Calculated properties

formula; case; theory; remark; adsorption energy (negative if bound) [eV]
AlMe3 adsorbed on amorphous SiO2 with 4.1 OH per nm²; coverage 0.69 per nm², intact; RPA@PBEsol//r2SCAN+rVV10; "not checked against measurements; one small patch, and a learned potential made the glass; counts from the monomer, though the vapour can be largely dimers; the surface is metastable, as it has a lower form; at best metastable, as a reacted form is lower in r2SCAN+rVV10"; -0.93